Relaxed structures from a DFT study of Al on Si's site next to interstitial C in Si (Fd-3m)

They can include metastable forms and reference structures, such as a clean host or a free molecule. Learned potentials proposed many of the starting structures, and made any amorphous part.

A periodic cell (AlCSi215, net moment 1 μB), relaxed in HSE06:
217
Lattice="16.3327 0 0 0 0 16.3327 0 -16.3327 0" pbc="T T T"
Si 6.126 -15.653 0.68
Si 0.673 -15.648 0.669
Si 11.535 -15.643 0.666
Si 3.402 -12.929 0.68
Si 8.845 -12.927 0.687
Si 14.278 -12.902 0.664
Si 0.678 -10.206 0.683
Si 6.128 -10.21 0.687
Si 11.568 -10.203 0.679
Si 3.412 -7.52 0.666
Si 8.852 -7.487 0.679
Si 14.29 -7.487 0.682
Si 0.677 -4.779 0.666
Si 6.153 -4.777 0.664
Si 11.568 -4.765 0.682
Si 3.407 -2.049 0.669
Si 8.849 -2.045 0.683
Si 14.276 -2.045 0.666
Si 4.763 -14.292 2.036
Si 15.64 -14.265 2.002
Si 2.039 -11.57 2.039
Si 7.483 -11.572 2.049
Si 12.922 -11.56 2.048
Si 15.65 -8.852 2.042
Si 10.21 -8.846 2.043
Si 2.038 -6.173 1.994
Si 7.495 -6.133 2.048
Si 12.932 -6.123 2.045
Si 4.79 -3.415 2.002
Si 10.203 -3.405 2.042
Si 15.637 -3.418 2.014
Si 2.031 -0.691 2.018
Si 7.485 -0.683 2.039
Si 12.882 -0.684 1.994
Si 10.193 -14.29 2.054
Si 4.766 -8.862 2.054
Si 14.219 -15.61 3.293
Si 3.445 -4.836 3.293
Si 3.392 -15.663 3.374
Si 8.83 -15.654 3.413
Si 0.666 -12.927 3.389
Si 6.117 -12.938 3.408
Si 11.557 -12.921 3.407
Si 3.401 -10.225 3.413
Si 8.847 -10.208 3.403
Si 14.287 -10.203 3.41
Si 0.68 -7.497 3.395
Si 6.134 -7.498 3.407
Si 11.571 -7.484 3.405
Si 8.852 -4.769 3.41
Si 14.293 -4.762 3.407
Si 0.665 -2.058 3.362
Si 6.128 -2.056 3.389
Si 11.558 -2.042 3.395
Si 2.056 -3.53 4.598
Si 15.525 -0.666 4.598
Si 2.035 -14.302 4.732
Si 4.753 -0.688 4.732
Si 7.458 -14.304 4.78
Si 12.919 -14.288 4.753
Si 4.751 -11.597 4.78
Si 10.196 -11.567 4.77
Si 15.649 -11.57 4.766
Si 2.042 -8.854 4.763
Si 7.488 -8.859 4.77
Si 12.932 -8.835 4.775
Si 4.767 -6.136 4.753
Si 10.22 -6.123 4.775
Si 15.669 -6.127 4.755
Si 7.485 -3.406 4.766
Si 12.928 -3.386 4.755
Si 10.201 -0.68 4.763
Si 0.51 -15.635 5.939
Si 3.42 -2.212 5.939
Si 6.088 -15.675 6.142
Si 11.547 -15.633 6.121
Si 3.38 -12.967 6.141
Si 8.827 -12.931 6.128
Si 14.29 -12.936 6.123
Si 0.679 -10.21 6.127
Si 6.124 -10.228 6.128
Si 11.567 -10.204 6.125
Si 3.422 -7.509 6.121
Si 8.851 -7.488 6.125
Si 14.301 -7.465 6.129
Si 0.75 -4.789 6.065
Si 6.119 -4.765 6.123
Si 11.59 -4.754 6.129
Si 8.845 -2.044 6.127
Si 14.266 -1.972 6.065
Si 1.667 -1.055 6.94
Al 15.879 -3.176 7.417
Si 4.691 -14.364 7.526
Si 10.193 -14.279 7.484
Si 15.651 -14.307 7.487
Si 2.038 -11.575 7.487
Si 7.47 -11.585 7.498
Si 12.93 -11.568 7.483
Si 4.776 -8.862 7.484
Si 10.225 -8.83 7.491
Si 15.654 -8.84 7.484
Si 2.06 -6.145 7.457
Si 7.487 -6.125 7.483
Si 13.007 -6.048 7.506
Si 4.748 -3.404 7.487
Si 10.215 -3.401 7.484
Si 7.48 -0.684 7.487
Si 12.91 -0.663 7.457
C 2.182 -0.541 8.574
Si 8.843 -15.651 8.845
Si 14.271 -15.652 8.836
Si 11.564 -12.925 8.845
Si 3.404 -10.212 8.845
Si 8.85 -10.206 8.842
Si 14.293 -10.205 8.842
Si 0.685 -7.475 8.84
Si 6.13 -7.491 8.845
Si 11.61 -7.446 8.832
Si 3.403 -4.784 8.836
Si 8.85 -4.762 8.842
Si 14.41 -4.645 8.85
Si 11.58 -2.037 8.84
Si 6.091 -12.964 8.85
Si 0.692 -12.943 8.85
Si 6.112 -2.03 8.85
Si 3.408 -15.647 9.091
Si 0.956 -1.766 9.185
Si 7.489 -14.29 10.212
Si 12.926 -14.285 10.208
Si 4.765 -11.566 10.212
Si 10.21 -11.56 10.207
Si 15.651 -11.575 10.2
Si 2.041 -8.844 10.199
Si 7.495 -8.845 10.207
Si 12.936 -8.835 10.2
Si 4.77 -6.129 10.208
Si 10.22 -6.119 10.2
Si 15.655 -6.11 10.202
Si 7.48 -3.404 10.2
Si 12.945 -3.4 10.202
Si 10.211 -0.681 10.199
Si 2.029 -14.218 10.317
Si 2.114 -3.464 10.3
Si 4.837 -0.693 10.317
Si 15.592 -0.608 10.3
Si 11.565 -15.65 11.566
Si 0.664 -15.609 11.64
Si 6.177 -15.637 11.626
Si 3.418 -12.878 11.626
Si 8.849 -12.921 11.565
Si 14.288 -12.924 11.571
Si 0.682 -10.208 11.56
Si 6.134 -10.206 11.565
Si 11.572 -10.195 11.561
Si 3.405 -7.49 11.566
Si 8.86 -7.483 11.561
Si 14.299 -7.478 11.558
Si 0.677 -4.788 11.601
Si 6.131 -4.767 11.571
Si 11.577 -4.756 11.558
Si 3.446 -2.058 11.64
Si 8.848 -2.041 11.56
Si 14.267 -2.045 11.601
Si 4.774 -14.281 12.95
Si 10.207 -14.285 12.926
Si 7.489 -11.567 12.932
Si 12.927 -11.558 12.924
Si 4.77 -8.848 12.926
Si 10.211 -8.844 12.929
Si 15.653 -8.843 12.916
Si 2.054 -6.139 12.946
Si 7.498 -6.128 12.924
Si 12.931 -6.124 12.918
Si 10.212 -3.402 12.916
Si 15.653 -3.402 12.942
Si 2.041 -0.681 12.948
Si 12.916 -0.669 12.946
Si 15.631 -14.259 12.977
Si 2.037 -11.539 12.957
Si 4.796 -3.424 12.977
Si 7.516 -0.686 12.957
Si 3.407 -15.648 14.297
Si 8.857 -15.645 14.299
Si 14.274 -15.642 14.309
Si 0.679 -12.907 14.312
Si 6.133 -12.923 14.304
Si 11.565 -12.92 14.284
Si 3.41 -10.198 14.299
Si 8.85 -10.205 14.291
Si 14.291 -10.195 14.28
Si 0.682 -7.498 14.291
Si 6.135 -7.49 14.284
Si 11.573 -7.482 14.287
Si 3.413 -4.782 14.309
Si 8.86 -4.765 14.28
Si 14.285 -4.77 14.288
Si 0.679 -2.043 14.302
Si 6.149 -2.044 14.312
Si 11.557 -2.041 14.291
Si 2.042 -8.858 15.65
Si 12.93 -8.843 15.649
Si 10.212 -6.125 15.649
Si 15.647 -6.135 15.642
Si 12.92 -3.408 15.642
Si 10.197 -0.681 15.65
Si 2.041 -14.286 15.652
Si 7.49 -14.29 15.658
Si 12.911 -14.279 15.658
Si 4.766 -11.565 15.658
Si 10.206 -11.567 15.654
Si 15.644 -11.545 15.651
Si 7.488 -8.849 15.654
Si 4.777 -6.144 15.658
Si 2.043 -3.413 15.651
Si 7.51 -3.411 15.651
Si 4.769 -0.681 15.652
Si 15.642 -0.68 15.651

A periodic cell (AlCSi215, charge -1), relaxed in HSE06:
217
Lattice="16.3327 0 0 0 0 16.3327 0 -16.3327 0" pbc="T T T"
Si 0.674 -15.659 0.692
Si 6.134 -15.653 0.69
Si 11.541 -15.66 0.691
Si 3.409 -12.924 0.692
Si 8.875 -12.923 0.691
Si 14.282 -12.93 0.69
Si 0.68 -10.199 0.69
Si 6.14 -10.193 0.689
Si 11.571 -10.207 0.675
Si 3.41 -7.458 0.691
Si 8.849 -7.484 0.681
Si 14.29 -7.488 0.675
Si 0.673 -4.792 0.691
Si 6.126 -4.762 0.675
Si 11.567 -4.766 0.681
Si 3.403 -2.051 0.69
Si 14.276 -2.057 0.689
Si 8.846 -2.043 0.675
Si 4.771 -14.291 2.045
Si 10.208 -14.291 2.047
Si 15.646 -14.292 2.045
Si 2.042 -11.563 2.045
Si 7.506 -11.559 2.038
Si 12.923 -11.566 2.045
Si 4.774 -8.827 2.038
Si 10.211 -8.847 2.041
Si 15.649 -8.84 2.045
Si 2.042 -6.125 2.047
Si 7.486 -6.122 2.041
Si 12.93 -6.128 2.041
Si 4.768 -3.41 2.045
Si 10.205 -3.403 2.041
Si 15.642 -3.422 2.038
Si 2.041 -0.687 2.045
Si 7.493 -0.684 2.045
Si 12.91 -0.691 2.038
Si 3.402 -15.652 3.401
Si 8.861 -15.654 3.396
Si 14.274 -15.661 3.387
Si 0.681 -12.931 3.401
Si 6.142 -12.922 3.387
Si 11.555 -12.929 3.396
Si 3.411 -10.191 3.387
Si 8.856 -10.203 3.413
Si 14.287 -10.204 3.399
Si 0.679 -7.472 3.396
Si 6.13 -7.477 3.413
Si 11.571 -7.488 3.405
Si 3.404 -4.778 3.396
Si 8.846 -4.762 3.405
Si 14.286 -4.773 3.413
Si 0.672 -2.059 3.387
Si 6.13 -2.046 3.399
Si 11.56 -2.047 3.413
Si 7.514 -14.284 4.734
Si 12.902 -14.299 4.734
Si 4.776 -11.557 4.731
Si 15.647 -11.564 4.749
Si 2.049 -8.819 4.734
Si 2.035 -3.431 4.734
Si 4.769 -0.686 4.749
Si 15.64 -0.693 4.731
Si 2.042 -14.291 4.76
Si 10.214 -11.567 4.776
Si 7.491 -8.842 4.772
Si 12.931 -8.848 4.769
Si 4.766 -6.119 4.776
Si 10.208 -6.125 4.764
Si 15.65 -6.131 4.776
Si 7.485 -3.402 4.769
Si 12.926 -3.407 4.772
Si 10.202 -0.683 4.776
Si 0.659 -15.674 6.086
Si 6.167 -15.651 6.069
Si 11.569 -15.654 6.131
Si 3.425 -12.908 6.086
Si 8.847 -12.929 6.131
Si 14.249 -12.932 6.069
Si 0.683 -10.166 6.069
Si 6.124 -10.209 6.122
Si 11.58 -10.208 6.138
Si 3.405 -7.486 6.131
Si 8.851 -7.482 6.133
Si 14.291 -7.496 6.138
Si 0.679 -4.764 6.131
Si 6.125 -4.753 6.138
Si 11.565 -4.768 6.133
Si 3.401 -2.084 6.069
Si 8.836 -2.042 6.138
Si 14.292 -2.041 6.122
Si 4.825 -14.28 7.396
Si 15.591 -14.302 7.396
Si 2.053 -11.508 7.396
Si 2.03 -0.742 7.396
Si 10.208 -14.291 7.492
Si 7.479 -11.569 7.494
Si 12.947 -11.58 7.487
Si 4.764 -8.854 7.494
Si 15.663 -8.864 7.487
Si 10.213 -8.847 7.49
Si 2.042 -6.125 7.492
Si 7.486 -6.12 7.49
Si 12.93 -6.13 7.49
Si 4.753 -3.386 7.487
Si 10.203 -3.403 7.49
Si 15.652 -3.396 7.494
Si 7.469 -0.67 7.487
Si 12.937 -0.681 7.494
Si 3.258 -15.508 8.587
Si 0.824 -13.074 8.588
Si 14.304 -15.643 8.842
Si 6.112 -12.939 8.842
Si 3.394 -10.221 8.842
Si 8.849 -10.207 8.848
Si 6.126 -7.484 8.849
Si 14.29 -4.766 8.849
Si 0.69 -2.029 8.842
Si 11.567 -2.043 8.849
Si 8.837 -15.648 8.85
Si 11.579 -12.934 8.85
Si 14.383 -10.3 8.86
Si 0.685 -7.496 8.85
Si 11.591 -7.507 8.855
Si 3.399 -4.754 8.85
Si 8.826 -4.742 8.855
Si 6.033 -1.95 8.86
C 2.04 -14.293 9.002
Si 7.474 -14.287 10.212
Si 12.942 -14.296 10.212
Si 15.815 -11.732 10.164
Si 4.768 -11.565 10.211
Si 10.213 -11.571 10.207
Si 2.046 -8.859 10.212
Si 12.981 -8.898 10.194
Si 7.495 -8.838 10.212
Si 4.762 -6.12 10.207
Si 10.208 -6.125 10.202
Si 15.654 -6.13 10.207
Si 2.037 -3.391 10.212
Si 7.435 -3.352 10.194
Si 12.921 -3.412 10.212
Si 10.203 -0.679 10.207
Si 15.648 -0.685 10.211
Si 4.6 -0.517 10.164
Al 2.042 -14.293 10.85
Si 11.57 -15.653 11.568
Si 6.08 -15.627 11.564
Si 14.336 -12.956 11.564
Si 8.846 -12.929 11.568
Si 0.706 -10.253 11.564
Si 6.131 -10.202 11.56
Si 11.587 -10.218 11.565
Si 3.404 -7.487 11.568
Si 8.854 -7.479 11.568
Si 14.301 -7.504 11.565
Si 0.68 -4.763 11.568
Si 11.562 -4.771 11.568
Si 6.115 -4.746 11.565
Si 3.377 -1.997 11.564
Si 8.829 -2.032 11.565
Si 14.285 -2.048 11.56
Si 0.522 -15.812 11.816
Si 3.561 -12.773 11.814
Si 10.208 -14.291 12.927
Si 7.488 -11.566 12.932
Si 12.958 -11.585 12.914
Si 15.668 -8.874 12.914
Si 4.767 -8.845 12.932
Si 10.221 -8.848 12.921
Si 2.042 -6.125 12.927
Si 7.485 -6.113 12.921
Si 12.931 -6.137 12.921
Si 4.748 -3.376 12.914
Si 10.196 -3.402 12.921
Si 15.65 -3.405 12.932
Si 7.459 -0.665 12.914
Si 12.928 -0.684 12.932
Si 4.832 -14.277 13.039
Si 15.585 -14.306 13.039
Si 2.057 -11.502 13.039
Si 2.027 -0.749 13.04
Si 3.403 -15.652 14.324
Si 8.837 -15.65 14.282
Si 0.681 -12.93 14.324
Si 11.579 -12.933 14.282
Si 8.855 -10.204 14.283
Si 14.298 -10.215 14.287
Si 0.684 -7.496 14.282
Si 6.13 -7.478 14.283
Si 11.571 -7.488 14.29
Si 3.4 -4.754 14.282
Si 8.845 -4.762 14.29
Si 14.287 -4.772 14.283
Si 6.118 -2.035 14.287
Si 11.562 -2.046 14.283
Si 14.234 -15.663 14.359
Si 6.182 -12.919 14.359
Si 3.414 -10.151 14.358
Si 0.67 -2.1 14.359
Si 10.218 -11.567 15.64
Si 12.934 -8.851 15.646
Si 7.493 -8.84 15.644
Si 4.766 -6.115 15.64
Si 10.208 -6.125 15.65
Si 15.65 -6.135 15.64
Si 7.482 -3.399 15.646
Si 12.923 -3.41 15.644
Si 10.198 -0.683 15.64
Si 2.042 -14.291 15.677
Si 7.524 -14.291 15.69
Si 12.893 -14.292 15.69
Si 4.777 -11.556 15.675
Si 15.648 -11.565 15.668
Si 2.042 -8.81 15.69
Si 2.042 -3.441 15.691
Si 4.768 -0.685 15.668
Si 15.639 -0.694 15.675
